Computed values

β-Si3N4(0001) with 6.0 NH2 and 6.0 NH per nm², etch step (*N)2(*NH)Si(CH3) + HCl(g) → (*N)2(*NH)SiCl + CH4(g) (HCl replacing CH3), 1.50 nm² cell / HSE06-D3(BJ)//r2SCAN+rVV10 with a ωB97M-V cluster correction (remark: not checked against measurements; a proton is already shared or passed in the adsorbed state) / initial-state adsorption energy E_ad (negative for binding) -0.93 eV
Pca2_1 ZrO₂ (001) slab in vacuum (6 cation layers), polar axis along c, 1×2 supercell (53 Å²) with 2 OH⁻ adsorbed on the positive surface and 2 H⁺ on the negative surface, 1 Be substituting for Zr and 1 oxygen vacancy, dopants in the outermost cation layer of the positive polar surface / one-shot HSE06 on r2SCAN+rVV10 orbitals and geometries (remark: not checked against measurements; includes a lasting rearrangement of the host) / dopant solution energy per Be atom, wurtzite BeO consumed and monoclinic ZrO₂ released 0.840 eV per Be
H transfer to the surface (SiH₃Cl* → SiH₂Cl* + H*) on the Si-terminated (112) slab of tetragonal MoSi₂ with a preadsorbed Br layer of 6.5 atoms nm⁻², slab area 1.24 × 10⁻¹⁴ cm² per cell / harmonic transition-state theory on r2SCAN+rVV10//rev-vdW-DF2 (remark: the same calculation in rev-vdW-DF2 missed its lab check on clean surfaces' barriers; the surface itself rearranges; the layer has a lower arrangement that the search missed; the barrier may be too high, as the path starts above the reactants' lowest state; the layer rearranges into a higher form than its reference, and a lower one may exist) / log10 k_fwd (s⁻¹) at 200 °C 2.0 / log10 k_fwd (s⁻¹) at 300 °C 3.7 / log10 k_fwd (s⁻¹) at 400 °C 4.9
an O vacancy near the interface of amorphous La2O3 on amorphous SiO2, 4.9 Å into the amorphous La2O3 from interface 2, at a site bonded to 4 La / r²SCAN (remark: one site in one model; shallow levels aren't counted; the defect moves or rebonds away from this site; a lower structure may be missing) / stable charge state at the a-La₂O₃ VBM 2 e / equilibrium defect charge in the n-type limit, E_F = E_C of amorphous La₂O₃ 0.00 e
amorphous ZrSiO₄ with one added Mo atom, total charge +1, E_F halfway between the band edges, sample mean over cells with the metal at each cell's lowest-energy site / DD-PBE0 on r2SCAN geometries (remark: not checked against measurements; a learned potential made the glass) / solution energy relative to a free Mo atom -3.11 eV
SiCl₄ adsorbed on Co/Si-terminated CoSi(100) precovered with 1.3 iPr-amd per nm², 1.56 nm² cell, iPr-amd: N,N'-diisopropylacetamidinate / r2SCAN+rVV10//rev-vdW-DF2 (remark: the same calculation in rev-vdW-DF2 missed its lab check on clean surfaces; the slab's lower magnetic state isn't used) / binding energy to the surface (negative if bound) -0.59 eV
Si(100)-(2×1), with one H on each dimer atom, reaction Si-H* + Ni(acac)2 → Si-Ni(acac)* + Hacac (ligand exchange on a hydrogen-ended surface), 1.18 nm² cell / RPBE//r2SCAN+rVV10 (remark: not checked against measurements) / pre-reaction adsorption energy, negative when bound 0.45 eV / E(separated products) − E(separated reactants) 1.01 eV / reaction energy from separated reactants to adsorbed products, before desorption 1.23 eV / desorption energy E_des (gaseous product) -0.22 eV
NiCl2(10-14), reaction Ni(acnac)* + Cl* + Hacnac(g) → Ni(acnac)2* + HCl(g) (acnac = 4-iminopent-2-en-2-olate) at a top Ni atom (originally bonded to 5 Cl), 1.44 nm² cell / rev-vdW-DF2//r2SCAN+rVV10 (remark: not checked against measurements) / energy of reaction for ligand uptake 0.18 eV
amorphous ternary oxide containing indium and gallium in a mole ratio of 1 to 1, O atom (bonded to 1 In and 2 Ga; 3.00 Å from the defect) at an O vacancy holding one H (charge +1; as H on metal; the missing O was bonded to 1 In and 2 Ga; nearest metals Ga at 1.6 Å, In at 2.2 Å, Ga at 2.8 Å, In at 3.4 Å and Ga at 3.6 Å) / r²SCAN (remark: such values missed their lab check; a learned potential made the glass; includes a lasting rearrangement of the glass) / nuclear quadrupole coupling constant C_Q of ¹⁷O 2.70 MHz / quadrupolar asymmetry 0.79
wurtzite aluminum nitride in P6₃mc, gallium–carbon defect pair (Ga_Al–C_N), charge 0, spin 1/2, about C1 symmetry, nucleus: Al with 3 N at 1.87 to 1.89 Å and 1 C at 2.04 Å, 2.04 Å from the atom with the most spin / HSE (remark: the isotropic part lacks core polarization) / ²⁷Al principal hyperfine constant A_ii (smallest in magnitude) 36.1 MHz / intermediate-magnitude principal value of the ²⁷Al hyperfine tensor 36.6 MHz / aluminum-27 A-tensor principal value with the largest magnitude 93.1 MHz
Si0.5Ge0.5(100)-(2×1), with one H on each dimer atom, etch step (*Ge)(*Si)(*SiH)GeH + H(g) → (*Ge)(*Si)GeH2 + *SiH• (H• breaking the Ge-Si dimer bond, from the Ge side), at a site with one Ge that starts bonded to H at 1.54, Si at 2.40, Si at 2.46 and Ge at 2.44 Å, whose 2.46 Å bond breaks, 1.22 nm² cell / r2SCAN+rVV10 (remark: this method missed its lab check on barriers; for an etchant aimed at that atom, though a free one may go elsewhere; no saddle was found; one random arrangement of the alloy; semilocal DFT tends to lower or remove radicals' barriers) / activation energy E_a referenced to the path's starting point 0.00 eV
Sn₁ on bare wurtzite ZnO(10-10) / transition-state theory on PBEsol with r2SCAN+rVV10's prefactor (remark: the same calculation in r2SCAN+rVV10 missed its lab check on barriers; the adatom is metastable, as it's lower once it enters or rearranges the surface; assumes that the spin changes freely along the path) / single-path hopping rate in the second most favourable direction at 25 °C 1.4e-12 s⁻¹ / single-path hopping rate in the second most favourable direction at 100 °C 1.5e-07 s⁻¹ / single-path hopping rate in the second most favourable direction at 250 °C 0.076 s⁻¹ / single-path hopping rate in the second most favourable direction at 400 °C 110 s⁻¹